Calculations on BaLa2O2 (I4/mmm) with r2SCAN yield a C* value in CIELAB colour space of 21, a CIE 1976 lightness (L*) of 60.3, an a* value of 2, a CIELAB yellow-blue coordinate b* of 21, an integrated solar absorptance A_sol of an optically flat surface of 64 % and a light transmittance τv of a layer of thickness 200 nm under daylight illumination of 0.00 %.
Calculations on the scandium magnesium oxide Sc3MgO (Pm-3m, no. 221) with phonons alone in PBEsol, at 300 K yield an electron λ_mfp(300 K) of 9.3 nm.